Q: What does r²SCAN on HSE06 geometries give for La on Hf's site next to Sn on Hf's site in monoclinic HfO2 in P21/c (charge 0, spin 1/2, about C1 symmetry, nucleus: Hf with 7 O at 2.02 to 2.30 Å, 2.16 Å from the atom with the most spin)?
A: The spin density integrated over the atom's Voronoi cell is -0.002 electrons.

Task: estimate the DD-PBE0 on HSE06 geometries result for the N–Mn complex (N<sub>i</sub>–Mn<sub>Ga</sub>) in GaN (charge +1, spin 2, about Cs symmetry, nucleus: Mn with 5 N at 1.83 to 2.03 Å, part of the defect and with the most spin) (remark: a state with opposed spins is lower; not HSE06's ground state).
Answer: spin density integrated over the atom's Voronoi cell 3.078 electrons

Task: estimate the PBEsol on HSE06 geometries result for Fe on Hf's site in HfSiO4 in I41/amd (charge -1, spin 5/2, about D2d symmetry, nucleus: Si with 4 O at 1.61 to 1.64 Å, 2.99 Å from the atom with the most spin, mean of 2 alike).
Answer: spin density integrated over the atom's Voronoi cell 0.003 electrons

Task: estimate the DD-PBE0 on HSE06 geometries result for an interstitial Mo atom in 4H-SiC (4H polytype, charge +3, spin 3/2, about C3v symmetry, nucleus: Si with 4 C at 1.88 to 1.91 Å, 3.69 Å from the atom with the most spin, mean of 3 alike) (remark: the ground state is unsure).
Answer: spin density integrated over the atom's Voronoi cell 0.012 electrons